Calculated properties

substitutional Al on an Hf site near the amorphous HfO₂/amorphous Al₂O₃ interface (1.1 Å from interface 2 in a-HfO₂, coordinated by 6 O) was studied in TASK (remark: one site in one model; one charge is only metastable; the glass itself may hold the carrier; includes a wider rearrangement of the stack; involves a charge at which the stack's own anions bond to each other; not converged with the cell's size; the same calculation in HSE06 missed its lab check), where its transition level above valence band of amorphous HfO2 (+1/0) equals -0.11 eV.